Simulation summary

Compound & System & Method & Remark & Nb-Cl bond distance [Å] & d$_{min}$(Nb_ads–Si_surf) [Å] & Largest Nb(adsorbate)–Si(surface) bond distance [Å] & Perpendicular height above the outermost heavy atom of the adsorbate-free substrate [Å] \\
\hline
bare Si(100) p(2×2) surface with tilted dimers & Nb atom (in Cl2Nb; bonded to 2 Cl, and to 3 Si of the surface) of reacted NbCl5 (split into Cl2Nb (on Si) and 3 × Cl (on Si)), coverage = 0.85/nm2 & r2SCAN+rVV10 & other products may be lower & 2.26 & 2.54 & 2.61 & 1.0 \\